NiW₂ (#65) by HSE06 (remark: without LO-TO splitting) -> highest-frequency Γ mode without LO–TO splitting 228 cm-1
AlRh₂Ta (#123) by PET-MAD-S 1.6 (machine-learned potential) (remark: without LO-TO splitting) -> highest-frequency Γ mode without LO–TO splitting 333 cm-1